Calculated properties

MgPbHg2Te4 (No. 121)
functional: GGA-PBEsol
remark: without LO-TO splitting
highest Γ-point phonon frequency: 244 cm^-1

α-Li3N, +2% (0001) biaxial strain
functional: r²SCAN
calculated VBM–CBM gap: 1.43 eV
lab value: unstrained Li3N (P6/mmm): band gap = 2.2 eV (300 K)